bond-breaking step SiH4* → SiH3* + H* on iodine-precovered molybdenum (110), 6.2 I nm⁻², surface cell area 1.12 nm² / harmonic transition-state theory on rev-vdW-DF2 (remark: this method missed its lab check on clean surfaces' barriers; any barrier to entering the layer is left out; the saddle is mainly another motion than the bond's breaking) / log10 of the reaction probability per collision from the gas (300 °C, if the layer doesn't block it): -2.0
(CH3)2NNH2* dissociation to CH3N(CH2)NH2* and H* on Rh(111) with 1.9 preadsorbed methylcyclopentadienyl groups per nm², surface cell area 1.57 nm² / harmonic transition-state theory on r2SCAN+rVV10//rev-vdW-DF2 (remark: the same calculation in rev-vdW-DF2 missed its lab check on clean surfaces' barriers; any barrier to entering the layer is left out; the slab's lower magnetic state isn't used; may be too fast, as any rise to the separated fragments isn't counted) / log10 of the reaction probability per collision from the gas (300 °C, if the layer doesn't block it): 0.0